DFT results

vdW-DF-cx gives Li at the Zn position (Li$_\text{Zn}$) (site 3 of 3) in Sr$_5$Zn$_6$ in C2/m, #12 (1 in 18) (remark: doubtful: it includes the strain energy of another functional's geometry) a substitution energy of 0.49 eV.
HISS gives a (010)-oriented surface of YbPtGe in Pnma, #62 (8.7 Å film) an E$_{vac}$ − E$_F$ of 3.95 eV.
r²SCAN gives the (100) surface of SrMgAu5 in I-4m2 (3.6 Å film) an E$_{vac}$ − E$_F$ of 4.78 eV.
PBEsol predicts that a (100)-oriented surface of Cs$_2$CuBrCl$_6$ in I4/mmm, #139 (11.2 Å film) has an ionisation energy of 6.53 eV.
HSE06 gives a (100)-oriented surface of HfTaNb in I4mm, #107 (8.4 Å film) a calculated energy gap of 0.00 eV.
SG4 gives a neutral Pd vacancy (V$_\text{Pd}$) (12-fold site) in Pd$_7$AgSe$_2$ in I4/mmm, #139 (30-atom cell) a DOS near E$_F$ (about ±0.4 eV) of 0.644 states/eV per atom.
PBEsol predicts that Ga at the Ge position (Ga$_\text{Ge}$) in CuTiGe in I4/mmm, #139 (1 in 18) has a DOS near E$_F$ (about ±0.4 eV) of 0.453 states/eV per atom.
optB88-vdW gives neutral antisite Hf on the Ti sublattice (Hf$_\text{Ti}$) in HfTiS$_2$Se$_2$ in C2/m, #12 (36-atom cell) a calculated HOMO-LUMO gap of 0.020 eV.
rVV10 gives a neutral Rh vacancy (V$_\text{Rh}$) in SrRh$_4$P$_3$ in P4/mmm, #123 (32-atom cell) a DOS near E$_F$ (about ±0.4 eV) of 0.434 states/eV per atom.
MGGAC predicts that a (010)-oriented surface of Rb$_2$Se$_5$ in C2/m, #12 (21.2 Å film) has an ionisation energy of 4.60 eV.
PBEsol predicts that BaScTe$_3$ in C2/m, #12 has a lowest optical phonon frequency at Γ (imaginary shown as negative) of 34.77 1/cm.
r²SCAN gives a neutral Pd interstitial in PtPdTeSe3 in Pc (24-atom cell) a DOS near E$_F$ (about ±0.4 eV) of 0.344 states/eV per atom.
vdW-DF3-opt1 gives Tl$_3$AgAl$_2$F$_{10}$ in Pmm2, #25 a formation energy of -2.56 eV/atom.
MACE-MPA-0 (machine-learned potential) predicts that Ca$_2$CdBi$_2$ in Cmc2$_1$, #36 has a volume per atom of 31.2 Å³/atom.
rVV10 gives a (10-10)-oriented slab of AlSiO$_3$ (about 8 Å thick (on the ordered crystal's own axes)) an ionisation energy of 6.11 eV.
r²SCAN predicts that a (001)-oriented surface of lutetium niobate in C2/m, #12 (13.5 Å film) has an ionisation energy of 7.69 eV.
r²SCAN predicts that a (001)-oriented surface of CsBeF$_3$ in P2$_1$2$_1$2$_1$, #19 (6.5 Å film) has an ionisation energy of 7.49 eV.
HISS gives a (110)-oriented slab of BaPdGa (about 10 Å thick (on the ordered crystal's own axes)) an E$_{vac}$ − E$_F$ of 2.30 eV.
r2SCAN+rVV10 predicts that Cr9Li2Si16 in P1 (far pair) has a net μ$_{spin}$ per cell of 6 μB and a maximum spin magnetic moment on a single atom of 0.932 μB.
HSE06 predicts that YCo2P2 in P4/nmm (remark: doubtful: the cells may be in different spin or electronic states, so their differences needn't come from the stated change) has a DOS near E$_F$ (about ±0.4 eV) of 0.325 states/eV per atom, a spin polarization P close to the Fermi level of -10.07 % and a maximum spin magnetic moment on a single atom of 1.109 μB.
r²SCAN gives Li substituting for Bi in MgBi2O6 in P42/mnm (1 in 8) a calculated HOMO-LUMO gap of 0.000 eV.
PBEsol predicts that N substituting for C (next to 6 V) in ZrV3C4 in R-3m (1 in 16) has a DOS near E$_F$ (about ±0.4 eV) of 0.436 states/eV per atom.
MACE-MPA-0 (machine-learned potential) gives Sn at the Al position (Sn$_\text{Al}$) (14-fold site) in Ti$_2$Co$_4$Al$_3$ in P-3m1, #164 (1 in 12) a substitution energy of 1.34 eV.
HSE06 predicts that Rh at the Sn position (Rh$_\text{Sn}$) in A15 V$_3$Sn in Pm-3n, #223 (12.5% Rh) has a DOS near E$_F$ (about ±0.4 eV) of 0.822 states/eV per atom.